| Crystal | Functional | Minimum adsorbate–surface Ta–Al distance [angstrom] | Shortest bond between an Ta atom of the adsorbate and an Ta atom of the surface [angstrom] | Minimum adsorbate–surface C–Al distance [angstrom] | Minimum adsorbate–surface O–Al distance [angstrom] | Minimum adsorbate–surface C–Ta distance [angstrom] | Longest Ta-C bond length in the adsorbate [angstrom] |
|---|---|---|---|---|---|---|---|
| Ta(cyclo[CCHCHCHCH])(CO)4 adsorbed on Al-terminated Al3Ta(110) | rev-vdW-DF2 | 2.71 | 3.29 | 2.06 | 1.81 | 2.12 | 2.40 |